Computed values

We ran r2SCAN (VASP, on a learned potential's structure, mesh: 2) on the Si diffusion step along Si(0)-Si(II)-O at the Si(111)-SiO2 boundary strained by -2.0% (structure A, entry 28, 2.46 Å Si-Si bond, 136° Si-O-Si angle) and found that its E_form vs. the atom in crystalline Si is 2.74 eV.